DFT results

At the optB88-vdW//rev-vdW-DF2 level, Si₂H₆_ads + I_ads → SiH₃SiH₂_ads + HI_ads on the Si-terminated tetragonal MoSi₂(112) surface pre-covered by 5.6 iodine atoms per square nanometre (1.24 nm² cell) (remark: not checked against measurements; the surface itself rearranges; the layer rearranges into a higher form than its reference, and a lower one may exist; the search may have missed a lower arrangement of the layer) shows a reaction energy (each species adsorbed separately) of 0.57 eV.

According to HSE06-D3(BJ)//r2SCAN+rVV10, the etch step (*Si)(*SiH)SiI2 + I(g) → (*Si)SiI3 + *SiH• (I• breaking the Si-Si chain bond; once the site has reacted with 1 HI) on Si(110), with one H on each top Si atom (1.25 nm² cell) (remark: not checked against measurements; other bonds change too; without the halogen atom's spin-orbit coupling) has a reaction energy (from the separated reactants to the product) of -1.50 eV.

According to RPBE//rev-vdW-DF2, cyclo[CCCHCHCHCH]* → CCHCHCHCHC* on Ir(100) (remark: not checked against measurements) has a reaction energy (each species adsorbed separately) of 0.51 eV.

According to RPBE//rev-vdW-DF2, the reaction CH2CH(O)CCH* + O* → CHCCH(CH)O* + OH* on Rh(100) (remark: not checked against measurements) has a reaction energy (each species adsorbed separately) of -0.09 eV.

According to RPBE//r2SCAN+rVV10, the etch step *Ni + *Cl → NiCl(g) (the Ni is an adatom, and takes Cl from the terrace) on Ni(111) with a terrace Cl density of 1.2 per nm² (0.83 nm² cell) (remark: not checked against measurements; the open-shell product is less sure) has a reaction energy (to the separated products) of 2.33 eV, a desorption energy of the gaseous product of 2.31 eV and a desorption energy of the gaseous product (from its lowest adsorbed form found) of 2.51 eV.

According to PBE0-D3(BJ) on r2SCAN+rVV10 geometries, the reaction S-S + H2O → S-OH + H-S of one molecule with one S-S bond in a-GeS₂ (at one 2.06 Å bond picked for a low transition state, with the attacked S bonded to 1 S and 1 Ge, and the leaving S to 1 S and 1 Ge at an angle of 106° to the bond) (remark: the same calculation in r2SCAN+rVV10 missed its lab check on reaction energies; a learned potential made the glass) has a reaction energy (from the free gas and the empty glass, negative if favourable) of 0.82 eV.

According to RPBE//rev-vdW-DF2, the reaction Co(cyclo[CCHCHCHCH])* → Co* + cyclo[CCHCHCHCH]* on Co/Si-terminated CoSi2(110) (remark: this method puts whole depositions too far uphill) has a reaction energy (each species adsorbed separately) of -0.26 eV.

At the optB88-vdW//rev-vdW-DF2 level, the reaction Cu(Cp)* + O* → Cu(cyclo[CCHCHCHCH])* + OH* on Cu(111) (remark: this method puts whole depositions too far uphill; an adsorbate's ring lies on the surface, and has nearly left its metal) shows a reaction energy (each species adsorbed separately) of 0.24 eV.